Calculations on a neutral Ti vacancy (site 4 of 5) in Ti5NbC2N4 in P3m1 (48-atom cell, from the pure elements) with OFR2 (remark: doubtful: it includes the strain energy of another functional's geometry) yield an energy of formation of 3.64 eV.